DFT results

Within PBEsol+U, Ni₂ZrTiO₆ (R3) (remark: doubtful: it includes the strain energy of another functional's geometry) is found to have an energy relative to the composition-weighted average of NiTiO₃ and NiZrO₃ in their R3̄ forms of -1.360 meV per atom.